1. Al₃₁GaN₃₂ in P4̄3m, No. 215: r2SCAN ΔHf -1.6 eV per atom
2. Ca24AuHf3O32 in P4/mmm: r2SCAN ΔHf -3.2 eV per atom
3. CuTi₂Sb₃ in P4̄m2, No. 115: r2SCAN+rVV10 ΔHf -0.3 eV per atom
4. HfCa₂O₄ in Pbam, No. 55: r2SCAN+rVV10 ΔHf -3.6 eV per atom
5. HoZn16Hf7O32 in C2/m: r2SCANh ΔHf -2.5 eV per atom
6. CuSiAsTe in R3m, No. 160: r2SCAN+rVV10 ΔHf 0.0 eV per atom
7. BiPd₂Po in P6̄m2, No. 187: r2SCAN+rVV10 ΔHf -0.3 eV per atom
8. Hf₄SiN₂ in Cmcm, No. 63: r2SCAN ΔHf -1.4 eV per atom
9. K₃TeF₇ in Cm, No. 8: r2SCAN+rVV10 ΔHf -2.7 eV per atom
10. Hf₅Si₄C in P4₁2₁2, No. 92, spin-restricted: r2SCAN ΔHf -0.6 eV per atom
11. Bi2OS2 in P4/nmm: HSE06+D3 ΔHf -0.7 eV per atom
12. NaTaSiO5 in C2/c: r2SCAN ΔHf -3.0 eV per atom
13. Ag2BeSnTe4 in I-4: r2SCAN ΔHf -0.2 eV per atom
14. Al₁₆Pb₇SbTe₃₂ in I422, No. 97: HSEsol ΔHf -0.5 eV per atom
15. TiC₂O₆ in P2₁/c, No. 14: r2SCAN ΔHf -2.0 eV per atom
16. Li3BS3 in Pnma: r2SCAN+rVV10 ΔHf -1.2 eV per atom